Computed values

revPBE gives a sheet of ZnBi2Te4 a calculated Eg of 0.69 eV.
PBE+D3(BJ) predicts that SnCuO2 in P4mm (at 4 GPa) has a near-Fermi-level density of states (DOS, window half-width ≈ 0.2 eV) of 0.495 states/eV per atom and an average Fermi velocity of 3.281 10⁵ m/s.